Computed values

Formula & Case & Theory & Remark & Hf 4f7/2 binding energy (referenced to the vacuum level, calibrated to one measured line) [eV] \\
\hline
chlorinated monoclinic HfO2(-111), with 2.3 terminal Cl and 6.9 bridging Cl per nm² & surface Hf atom (bonded to 4 O and 3 Cl; 2.1 Å below the surface's top heavy atom; one of 3 alike) & PBEsol ΔSCF on r2SCAN+rVV10 geometries & its lab check passed, but had no case like this; its calibration, in a metal, may not carry over; less sure for a transition metal in a compound & 22.78 \\